Simulation summary

hydroxylated monoclinic HfO₂(-111) surface (2.3 terminal OH/nm², 2.3 bridging OH/nm²), N atom (bonded to 2 C and Hf; one of 4 alike) of intact adsorbed Hf(NEt2)4, coverage 0.57 × 10¹⁴ cm⁻² | r²SCAN ΔSCF on r²SCAN+rVV10 geometries (remark: its lab check passed, but had no case like this; at best metastable, as a reacted form is lower) | N 1s binding energy (referenced to the vacuum level of the adsorbate-free surface, calibrated to one measured line) 401.96 eV